First-principles data

Crystal & Space group & Theory & ΔHf [eV atom⁻¹] \\
\hline
Sr2ZnIn7 & P-4m2 & DFT-r2SCAN & -0.39 \\